DFT results

Within SCAN+rVV10, beta-RbSiH3 is found to have an electron band mass of 0.73 mₑ.
tetragonal silver copper titanium sulfide Ag2Cu2TiS4 (I-42m) was studied in HISS, where its electron band mass equals 0.95 mₑ.
monoclinic ZnCdSSe (Cm) (at a pressure of 1 GPa) was studied in vdW-DF, where its V/N equals 26 A^3/atom.
Within HSE06, rhombohedral MgGa2 intermetallic (R-3m) is found to have a density of states N(E) averaged over approximately E_F ± 0.2 eV of 0.421 states/eV per atom, a Fermi velocity averaged over the Fermi surface of 10.23 10⁵ m/s, a c11 of 31.90 GPa, a c12 of 57.07 GPa, a c13 of 28.99 GPa and a c33 of 88.26 GPa.
rhombohedral CaAl2Bi2 intermetallic (R-3m) was studied in PBEsol, where its formation energy equals -0.2 eV atom⁻¹.
Within LDA, cubic V4Co4SiGe3 (P-43m) is found to have a V/N of 13 A^3/atom.
orthorhombic NbCu2 intermetallic (Immm) was studied in MS-PBEl, where its theoretical energy gap equals 0.0 eV.
Cs2MoOBr5 (I4mm) (-1.5% biaxial strain in the (001) plane) was studied in PBEsol+U, where its largest on-site spin moment equals 0.961 Bohr magnetons.